Calculated properties

At the r²SCAN level, HgSb2Se2Cl2 (C2/m) shows a bulk elastic modulus of 15 GPa.